{"compound": "Ga2AlAs3", "space_group": "Imm2, orthorhombic", "system": "+0.8% uniaxial strain parallel to [010]", "method": "GFN1-xTB (tight binding)", "elastic strain energy [meV per atom]": 0.362, "longitudinal stress in uniaxial tension (+) or compression (−) [GPa]": 0.611}
{"compound": "Al2O3", "space_group": "R3m, rhombohedral", "system": "+2.4% uniaxial strain parallel to [0001]", "method": "DFT (PBE)", "elastic strain energy [meV per atom]": 5.291, "longitudinal stress in uniaxial tension (+) or compression (−) [GPa]": 7.812}